| compound | space group | system | method | remark | result |
|---|---|---|---|---|---|
| WMo3S4Te4 | Pm | -3% biaxial strain in the (001) plane | rev-vdW-DF2 | - | directionally averaged hole effective mass (harmonic mean) 2.750 m0; strain energy 26.48 meV atom⁻¹; average in-plane stress (σ_xx + σ_yy)/2 (tensile > 0) -6.689 GPa |
| GaAl6P7 | Cm | -1% biaxial strain in the (010) plane | r2SCAN | - | directionally averaged hole effective mass (harmonic mean) 0.361 m0; strain energy 2.495 meV atom⁻¹; average in-plane stress (σ_xx + σ_yy)/2 (tensile > 0) -1.946 GPa |
| Mg3S2Se | #146 | - | r2SCAN | - | directionally averaged hole effective mass (harmonic mean) 0.755 m0 |
| MgHgZn3S5 | #160 | - | PBE+D3 | doubtful: the cell isn't fully relaxed | directionally averaged hole effective mass (harmonic mean) 0.476 m0 |
| NbReS4 | - | sheet, +1.6% biaxial strain in its plane | PBE | - | directionally averaged hole effective mass (harmonic mean) 1.645 m0; strain energy 6.935 meV atom⁻¹; mean normal membrane stress (tension positive) 2.391 N/m |
| ScAl3O6 | #164 | at 4 GPa | LDA | - | directionally averaged hole effective mass (harmonic mean) 0.807 m0 |
| Mg2Pb3Se5 | #139 | +1.6% uniaxial strain parallel to [100] | PBE | - | directionally averaged hole effective mass (harmonic mean) 0.228 m0; strain energy 1.259 meV atom⁻¹; σ (uniaxial, tension positive) 0.950 GPa |
| ordered Hf0.25Zr0.75O2 | #115 | - | PBE | doubtful | directionally averaged hole effective mass (harmonic mean) 1.311 m0 |